DFT results

PET-OMAD-S (machine-learned potential) run on Sc5PdIn4 (P4/mmm) finished: atomic volume = 20.8 Å^3/atom